First-principles data

- amorphous SiO2 with Si-CH3 at a density of 4.1 nm⁻², one impact of a neutral 25 eV Ar atom, perpendicular incidence, path 1.54 Å from one O lying 3.2 Å below the top and 1.40 Å from a second O lying 5.8 Å below the top, slab temperature 0 K, depths referenced to the highest host atom, positive downward: r2SCAN molecular dynamics (remark: one trajectory, not a mean; a learned potential made the glass) projectile depth at 465.2 fs -3.90 Å